According to optB88-vdW//rev-vdW-DF2, adsorbed SiHF₃ on the silicon-terminated (210) surface of HfSi (indexed with b < c < a) (remark: the same calculation in rev-vdW-DF2 missed its lab check; some starts fell apart, so it may be short-lived) has an adsorption energy ΔE_ads (exothermic negative) of -1.03 eV and a formation energy (gas-phase references: HF, SiH₄, H₂) of -5.10 eV. According to RPBE//rev-vdW-DF2, MoF₆ on CO/Mo(110) at a precoverage of 10.7 CO/nm² (periodic surface cell of 1.12 square nanometres) (remark: the same calculation in rev-vdW-DF2 missed its lab check on clean surfaces) has an adsorption energy ΔE_ads (exothermic negative) of 2.10 eV and an adsorption energy difference from the bare surface (positive if weaker) of 3.57 eV.